With r²SCAN+rVV10, we obtain for Cu(111) on HfO2(210) (polar orthorhombic hafnia structure) an interfacial distance of 1.82 Å.